1. orthorhombic ordered GeTe0.25Se0.75 (space group Pmn2_1, No. 31): r2SCAN+SOC (remark: The undoped crystal's own electrons and holes change the coefficient by 10 μV/K or more up to 10¹⁸ per cm³ at 600 K and up to 10¹⁹ at 900 K, and the second set's often at heavier doping and lower temperature too. Those values hang on the gap, and on giving electrons and holes the same relaxation time. r2SCAN usually makes a gap too narrow. HSE06 gives these bands a gap of 0.81 eV) thermoelectric power of the undoped crystal parallel to the c axis at 300 K -788 uV/K, thermoelectric power of the undoped crystal parallel to the c axis at 600 K -302 uV/K, thermoelectric power of the undoped crystal parallel to the c axis at 900 K -186 uV/K
2. Sr2MnHfO6 (space group C2/m): r2SCAN+U single-axis rms displacement u_rms (Sr, 0 K) 0.040 Å, single-axis rms displacement u_rms (Mn, 0 K) 0.033 Å, single-axis rms displacement u_rms (Hf, 0 K) 0.026 Å, single-axis rms displacement u_rms (O, 0 K) 0.059 Å
3. monoclinic disodium trititanate (Na2Ti3O7) (space group P2_1/m, No. 11): HSE clamped-ion dielectric permittivity ε(∞) 3.86, refractive index 1.97, n_max − n_min 0.225, below-gap reflectance 0.106, αe 16.9 Å³ per formula unit
4. RbGaSbH (space group P3m1): r2SCAN+rVV10 Rb-projected mean phonon frequency 74 cm^-1, Ga-projected mean phonon frequency 154 cm^-1, Sb-projected mean phonon frequency 112 cm^-1, H-projected mean phonon frequency 1030 cm^-1
5. Heusler Ni2NbAl: r²SCAN mean onsite force constant of the nickel atoms 57 N/m, mean onsite force constant of the niobium atoms 198 N/m, mean onsite force constant of the aluminum atoms 140 N/m
6. trigonal InCrVF6 (space group P312, No. 149): r2SCAN+U and HSE06 (remark: signs depend on the cell's orientation) piezoelectric matrix element e14 (stress-charge form) -0.02 C/m2, piezoelectric matrix element e22 (stress-charge form) -0.10 C/m2
7. rhombohedral YInS2 (space group R3m, No. 160), n-type carriers: HSE06+SOC Seebeck coefficient at 300 K and a carrier concentration of 1e+18 cm⁻³ -570 uV/K, Seebeck coefficient at 300 K and a carrier concentration of 1e+19 cm⁻³ -374 uV/K, Seebeck coefficient at 300 K and a carrier concentration of 1e+20 cm⁻³ -200 uV/K, Seebeck coefficient at 300 K and a carrier concentration of 1e+21 cm⁻³ -98 uV/K
8. BaSc2S4 (space group Cmcm): r²SCAN mass-specific isochoric heat capacity at 298 K 0.451 J/g·K
9. tetragonal SrCu2F8 (space group I422, No. 97), n-type carriers: HSE06+SOC (remark: The electrons are so heavy that they may hop rather than move in bands, which the calculation assumes) Seebeck coefficient at 300 K and a carrier concentration of 1e+18 cm⁻³ -738 uV/K, Seebeck coefficient at 300 K and a carrier concentration of 1e+19 cm⁻³ -540 uV/K, Seebeck coefficient at 300 K and a carrier concentration of 1e+20 cm⁻³ -342 uV/K, Seebeck coefficient at 300 K and a carrier concentration of 1e+21 cm⁻³ -149 uV/K
10. tetragonal IrTaO4 (space group I4_1md, No. 109): r²SCAN NLO coefficient d_powder 35.8 pm/V, largest nonlinear optical coefficient d with fundamental and second harmonic polarised in the same direction 42.5 pm/V, Miller δ 0.114 pm/V
11. B2 FeCo (space group Pm-3m): GGA-PBEsol current-weighted electron mean free path at 300 K 60 nm, transport spin polarization P (majority minus minority) 94 %
12. K4CdP2 (space group R-3m), at 300 K: r2SCAN+rVV10 median free path of the heat carriers 25 nm, median velocity of the phonons responsible for heat conduction 2.0 km/s, median heat-carrier lifetime 10 ps